Calculated properties

## CoPdP in #129
r2SCAN results
interband ε2 (0.5 eV): 46
interband ε2 (0.75 eV): 40
interband ε2 (1 eV): 30
interband ε2 (1.25 eV): 24
interband ε2 (1.5 eV): 24
interband ε2 (2 eV): 14

## LaYNi<sub>2</sub> in #26
r2SCAN results
interband ε2 (0.5 eV): 83
interband ε2 (0.75 eV): 48
interband ε2 (1 eV): 35
interband ε2 (1.25 eV): 31
interband ε2 (1.5 eV): 26
interband ε2 (2 eV): 21